Within rev-vdW-DF2, a 3-layer stack of BN in Ab Bc Ca stacking (sites lettered from the bottom, anions in capitals, in an applied vertical field D/ε0, positive upward, atoms held fixed) (remark: not checked against measurements) is found to have an out-of-plane electronic polarizability per unit area divided by ε_0 (slope of potential step vs. field) of 6.28 Å.

double-layer WSSe with AbA BcB stacking order and S-terminated outer surfaces (planes S, W, Se, Se, W, S) (stacking listed bottom to top, anions in uppercase, under an out-of-plane electric field D/ε0, positive pointing up, fixed atomic positions) was studied in rev-vdW-DF2 (remark: not checked against measurements), where its out-of-plane electronic polarizability per unit area divided by ε_0 (slope of potential step vs. field) equals 10.84 Å.

Within DFT-PBEsol, a CuInP2S6-type monolayer of CuInP2Se6 in its polar form (the polar form is taken with its dipole pointing up, in an applied vertical field D/ε0, positive upward, atoms held fixed) (remark: not checked against measurements) is found to have an out-of-plane electronic polarizability per unit area divided by ε_0 (slope of potential step vs. field) of 5.56 Å.

a two-quintuple-layer α-In2Se3 slab with stacking sequence AbBcA-BaCcB and both tetrahedral sides turned away from the van der Waals gap (stacking listed bottom to top, anions in uppercase, under an out-of-plane electric field D/ε0, positive pointing up, fixed atomic positions) was studied in DFT (LDA) (remark: not checked against measurements), where its out-of-plane electronic polarizability per unit area divided by ε_0 (slope of potential step vs. field) equals 17.19 Å.

Within r²SCAN+rVV10, bilayer In2S3 in the α-In2Se3 structure with oppositely polarized layers (tetrahedral sides inward, AcBbA BcCaB stacking) (stacking listed bottom to top, anions in uppercase, under an out-of-plane electric field D/ε0, positive pointing up, fixed atomic positions) (remark: not checked against measurements) is found to have an out-of-plane electronic polarizability per unit area divided by ε_0 (slope of potential step vs. field) of 15.38 Å.

antiparallel bilayer HfS2 with AbC AcB stacking (stacking listed bottom to top, anions in uppercase, under an out-of-plane electric field D/ε0, positive pointing up, fixed atomic positions) was studied in DFT (LDA) (remark: not checked against measurements), where its out-of-plane electronic polarizability per unit area divided by ε_0 (slope of potential step vs. field) equals 9.54 Å.

Within r²SCAN+rVV10, 3L-MoS2 in the AbA-BcB-AbA configuration (stacking listed bottom to top, anions in uppercase, under an out-of-plane electric field D/ε0, positive pointing up, fixed atomic positions) (remark: not checked against measurements) is found to have an out-of-plane electronic polarizability per unit area divided by ε_0 (slope of potential step vs. field) of 15.40 Å.